Computed values

PoO2 in No. 225
functional: hybrid DFT (HSE06)
calculated E_g^dir: 4.19 eV

Ag2HgSiTe4 in No. 121
functional: hybrid DFT (HSE06)
calculated E_g^dir: 0.68 eV
calculated energy gap including spin-orbit interaction: 0.44 eV

spinel Mn2TiO4 in Fd-3m
functional: r2SCAN+U
ΔH_f: -2.56 eV/atom
measured: Mn2TiO4 (phase not stated): formation enthalpy -1753.1 kJ/mol (298 K)

Zr2AlN in No. 63
functional: DFT (r2SCAN)
average volume per atom: 15.9 Å^3/atom

ZrTi2N2 in No. 164
functional: DFT (r2SCAN)
volumetric mass density: 5.73 g cm⁻³
signed distance to the hull of all other phases (positive above): 131 meV/atom
cohesive energy per atom: 6.47 eV/atom
DOS(E_F): 0.68 per eV per atom

Pm4HgS2(10-12) in No. 194
functional: r2SCAN+rVV10
remark: perhaps lowered by a distortion
surface energy: 0.96 J m⁻²

NbFeB in No. 189
functional: DFT (r2SCAN)
volumetric mass density: 7.94 g cm⁻³
signed distance to the hull of all other phases (positive above): 62 meV/atom
cohesive energy per atom: 6.27 eV/atom
DOS(E_F): 0.40 per eV per atom

Cu4TiTe4(101) in No. 121
functional: DFT (r2SCAN)
ionization energy: 4.79 eV